DFT results

Formula  System  Method  Remark  Free-surface segregation energy from a substitutional site in bulk WSi2 (negative if bound) (solute on the WSi2 fracture surface) [eV]
Mn substituting for Si at the coincidence interface of tetragonal WSi2(110) with Ti-terminated TiN(111)  1 solute per 0.71 nm², 4:9 surface unit cell match, twist angle 0.2°, TiN strain 1.2% and 0.4%  r²SCAN  not checked against measurements; an idealized interface, with no sites tried inside the TiN; the conductor would break within itself first  -1.42